DFT results

compound, space group, system, theory, result
TiCu2Al4, R3m, "(11-20) face, 4.2 Å film", DFT-PBEsol, specific surface energy 1.43 J/m²
In2MnTi2S6, C2/m, -, PBEsol+DMFT, largest paramagnetic-state d-shell local moment at long times 4.632 μ_B; highest instantaneous on-site magnetic moment of the d electrons 4.673 μ_B